We ran rVV10 on C4H12Br4FeP (F-43m) and found that its volume is 14.8 Å³ per atom.
When trigonal Al₂B₂P₃Sb (P3m1, No. 156) (constrained to the Al₂B₂P₃As lattice) is calculated with DFT-HSE06, the average DOS within approximately ±0.2 eV of the Fermi level is 0.178 states/eV per atom.
We ran rVV10 on monoclinic C₁₀H₉BrClNO₂ (P2₁, No. 4) and found that its CBM effective mass is 4.25 m0.
We ran DFT-r2SCAN on tetragonal Mn₃AuN (P4̄m2, No. 115) (biaxially strained by -3% in the (110) plane) and found that its volume is 12.7 Å³ per atom.
We ran PET-OMAD-S (machine-learned potential) on orthorhombic CoReSe₄ (Cmmm, No. 65) and found that its softest optical mode frequency at q = 0 (negative if unstable) is 20.17 cm^-1.
When monoclinic InNbO₄ (biaxially strained by +2% in the (001) plane) is calculated with DD-RSH-CAM, the calculated VBM–CBM gap is 5.70 eV.
When monoclinic CuAlS₂ (Cm, No. 8) is calculated with CHGNet 0.3.0+D3(BJ) (machine-learned potential), the relative energy vs. I4̄2d ordering is 46.66 meV atom⁻¹.
When orthorhombic ScPtPdCu (Pmmm, No. 47) is calculated with PET-OMat-S (machine-learned potential) (remark: without LO-TO splitting), the highest phonon wavenumber at q = 0 (without LO–TO splitting) is 228 cm^-1.